Simulation summary

An In atom (bonded to 6 O; 3.63 Å from the defect) at interstitial H (charge -1; as H on metal; nearest metals Zn at 2.0 Å, In at 2.0 Å, Zn at 2.0 Å, Zn at 2.3 Å and Zn at 3.1 Å) in amorphous ternary oxide containing indium and zinc in a mole ratio of 2 to 1 was studied in HSE06 on r²SCAN geometries (remark: such values missed their lab check, which had only other elements; a learned potential made the glass; it may ionize in a larger cell; usually not the lowest form at this charge), where its C_Q (e²qQ/h) of ¹¹⁵In equals -295 MHz.